Calculated properties

| formula | functional | remark | activation energy for adatom hopping on the upper terrace [eV] | edge-diffusion activation barrier at the lower step edge (hop mechanism) [eV] | hopping barrier for interlayer transport down the step, measured from the upper-edge site [eV] | saddle-point energy for hopping down the step relative to the terrace-diffusion saddle point [eV] | descent saddle-point energy for the exchange mechanism, relative to the upper-edge adsorption site [eV] | E_ES (exchange), descent saddle relative to terrace saddle [eV] |
|---|---|---|---|---|---|---|---|---|
| a single Co adatom at a close-packed step of Cu(100) | DFT-PBEsol | the same calculation in r2SCAN+rVV10 missed its lab check on barriers | 0.763 | 0.450 | 1.174 | 0.479 | 0.500 | -0.195 |